revPBE gives stibnite antimony trisulfide (space group Pnma) (remark: it relaxed far from the starting structure; the highest polar mode's) a zone-center transverse-optic mode frequency ωTO of 343 cm-1.
r2SCAN+D4 predicts that barium hexaferrite (BaFe₁₂O₁₉) (space group P6₃/mmc) (remark: the highest polar mode's) has a zone-center transverse-optic mode frequency ωTO of 664 cm-1.
PBE+D3 gives YbTe (space group Fm-3m) a zone-center transverse-optic mode frequency ωTO of 126 cm-1. Experimentally, it has a zone-centre TO phonon of 98 cm⁻¹ (IR).
r2SCAN+rVV10 gives cadmium chloride (CdCl₂) (space group R-3m) (remark: the highest polar mode's) a zone-center transverse-optic mode frequency ωTO of 207 cm-1.
AM05 predicts that rock-salt ytterbium monosulfide (space group Fm-3m) has a zone-center transverse-optic mode frequency ωTO of 237 cm-1. Experimentally, it has a zone-centre TO phonon of 203 cm⁻¹ (77 K, IR).
B3LYP predicts that LiYF4 (space group I41/a) (remark: the highest polar mode's) has a zone-center transverse-optic mode frequency ωTO of 419 cm-1.
GGA-PBE predicts that delafossite copper gallium oxide (space group R-3m) (remark: the highest polar mode's) has a zone-center transverse-optic mode frequency ωTO of 586 cm-1.
HSE gives calcite-type iron borate (space group R-3c) (remark: the highest polar mode's) a zone-center transverse-optic mode frequency ωTO of 1229 cm-1.
RPBE gives 2H-WSe2 (space group P63/mmc) (remark: it relaxed far from the starting structure; the highest polar mode's) a zone-center transverse-optic mode frequency ωTO of 294 cm-1.
revPBE+D3 predicts that pyrochlore yttrium dititanate (remark: the highest polar mode's) has a zone-center transverse-optic mode frequency ωTO of 530 cm-1.
GGA-PBE gives rock-salt TmTe (space group Fm-3m) (4f electrons in the valence) a zone-center transverse-optic mode frequency ωTO of 119 cm-1. When it is measured, the zone-centre TO phonon is 115 cm⁻¹ (IR reflectivity).
r2SCAN+D3 gives rock-salt europium telluride a zone-center transverse-optic mode frequency ωTO of 115 cm-1. In the lab, EuTe (Fm-3m) shows a zone-centre TO phonon of 102.3 cm⁻¹ (IR measurements).